| formula | space group | theory | result |
|---|---|---|---|
| triclinic CCl$_{18}$NaW$_{6}$ | P1 | r2SCAN+U+rVV10 | C44 10.4 GPa; C55 10.3 GPa; C66 10.7 GPa; C14 -0.1 GPa; C15 0.3 GPa; C16 0.0 GPa |
| tetragonal Ho$_{2}$PbPd$_{2}$ | P4/mbm | DFT-r2SCAN | C11 138 GPa; C12 72.0 GPa; C13 74.4 GPa; C33 124 GPa; C44 35.4 GPa; C66 33.3 GPa |
| sphene (CaO$_{5}$SiTi) | C2/c | DFT-r2SCAN | C44 53.9 GPa; C55 106 GPa; C66 72.0 GPa; C15 47.2 GPa; C25 8.3 GPa; C35 -17.6 GPa |
| rhombohedral I$_{6}$K$_{2}$O$_{18}$Pt | R$\bar{3}$ | DFT-r2SCAN | C11 63.0 GPa; C12 20.5 GPa; C13 11.2 GPa; C33 51.7 GPa; C44 23.3 GPa; C14 1.4 GPa |
| tetragonal Au$_{2}$InMg$_{7}$ | I4/mmm | DFT-r2SCAN | C11 94.6 GPa; C12 29.5 GPa; C13 42.0 GPa; C33 78.2 GPa; C44 33.7 GPa; C66 26.0 GPa |
| orthorhombic BiMn$_{2}$O$_{6}$P | Pnma | r2SCAN+U | C11 107 GPa; C12 49.0 GPa; C13 65.6 GPa; C22 226 GPa; C23 78.8 GPa; C33 167 GPa |
| triclinic AuGd$_{3}$O$_{6}$ | P$\bar{1}$ | DFT-r2SCAN | C24 -8.5 GPa; C25 -11.5 GPa; C26 12.1 GPa; C34 -6.7 GPa; C35 -26.0 GPa; C36 0.3 GPa |
| monoclinic Ca$_{3}$Ga$_{3}$Ru | C2/m | DFT-r2SCAN | C11 67.3 GPa; C12 35.9 GPa; C13 26.6 GPa; C22 71.9 GPa; C23 37.2 GPa; C33 100 GPa |
| monoclinic CH$_{8}$CuN$_{2}$O$_{5}$P$_{2}$ | C2/c | r2SCAN+rVV10 | C46 2.6 GPa |
| monoclinic HfNbNiSi$_{2}$ | C2/m | DFT-r2SCAN | C11 308 GPa; C12 150 GPa; C13 110 GPa; C22 298 GPa; C23 130 GPa; C33 346 GPa |
| LaYRh4 | F-43m | DFT-r2SCAN | C11 203 GPa; C12 130 GPa; C44 67.3 GPa |
| Sr9In3N2 | P-3m1 | DFT-r2SCAN | C11 62.8 GPa; C12 15.0 GPa; C13 10.7 GPa; C33 66.1 GPa; C44 20.3 GPa; C14 -3.0 GPa |
| monoclinic CLa$_{6}$S$_{2}$Se$_{3}$ | C2/m | r2SCAN+rVV10 | C46 25.6 GPa |
| orthorhombic Br$_{3}$CdTl | Pnma | r2SCAN+rVV10 | C44 12.8 GPa; C55 10.6 GPa; C66 17.8 GPa |
| monoclinic Li$_{2}$Se$_{3}$Zr | C2/m | DFT-r2SCAN | C46 -1.1 GPa |
| cubic CoGaRhV | F$\bar{4}$3m | DFT-r2SCAN | C11 264 GPa; C12 187 GPa; C44 130 GPa |